{"compound": "FeCoS2", "space_group": "P-4m2", "method": "r²SCAN+D3(BJ)", "calculated E_gap [eV]": 0.00}
{"compound": "KBTiO4", "space_group": "I-4", "method": "DFT (PBEsol)", "ε_s": 10.1}
{"compound": "ordered BaCdZn0.5Hg0.5Cu2", "space_group": "C222", "method": "r2SCAN meta-GGA", "polycrystalline longitudinal sound velocity [km s⁻¹]": 3.046, "polycrystalline shear wave velocity [km s⁻¹]": 1.341, "elastic Debye temperature θ_D [K]": 159.8}
{"compound": "Cu2MoBr6", "space_group": "R-3", "system": "(0001)-plane biaxial strain: +2.4%, cell clamped out of plane", "method": "rVV10", "magnetic moment [μB per atom]": 0.22}
{"compound": "W2RuCu", "space_group": "Cmmm", "method": "HSE06 hybrid DFT", "average DOS within approximately ±0.2 eV of the Fermi level [states/eV per atom]": 0.401}
{"compound": "ordered Mg0.5Zn0.5Y", "space_group": "P4/mmm", "method": "DFT (PBEsol)", "remark": "without LO-TO splitting", "ω_max(Γ) [cm⁻¹]": 219}
{"compound": "SrMgZn", "space_group": "P4/nmm", "method": "r²SCAN+SOC", "average DOS within approximately ±0.2 eV of the Fermi level [states/eV per atom]": 0.652}
{"compound": "GaGeAs", "space_group": "R-3m", "system": "on the lattice of GaGeSb", "method": "r2SCAN meta-GGA", "remark": "without LO-TO splitting", "ω_max(Γ) [cm⁻¹]": 243}
{"compound": "Mg2SiO4", "space_group": "Fddd", "method": "r2SCAN meta-GGA", "density [g/cc]": 3.219, "avg. NN distance r_NN [Å]": 1.735, "unit-cell edge length a [Å]": 5.819, "b lattice parameter [Å]": 9.278, "lattice parameter c [Å]": 10.75, "shortest Mg–X distance (X any atom) [Å]": 1.991, "measured": "Mg2SiO4 (orthorhombic, Pnma): density 3.21 g/cm³ (298 K)"}
{"compound": "Ba3Cu2AgO6", "space_group": "C2/m", "method": "DFT (PBEsol)", "bulk modulus B_0 [GPa]": 105}
{"compound": "In2GaAlAsSb3", "space_group": "Cm", "method": "HSE06 hybrid DFT", "m_e* [mₑ]": 0.05}
{"compound": "LuSi2", "space_group": "I41/amd", "method": "HSE06 hybrid DFT", "average DOS within approximately ±0.2 eV of the Fermi level [states/eV per atom]": 0.250}
{"compound": "RbKTl2S2", "space_group": "Pm", "method": "BEEF-vdW", "calculated E_gap [eV]": 1.58}
{"compound": "GaIn3BAs5", "space_group": "Cm", "method": "r2SCAN meta-GGA", "remark": "doubtful: the gap is so narrow that the bands may be inverted", "m_e* [mₑ]": 0.03}
{"compound": "B3PAsSb", "space_group": "P3m1", "method": "HSE06 hybrid DFT", "m_e* [mₑ]": 0.29}
{"compound": "LiAgIn2Se4", "space_group": "I-4", "method": "r2SCAN meta-GGA", "V/N [Å3/atom]": 27.2}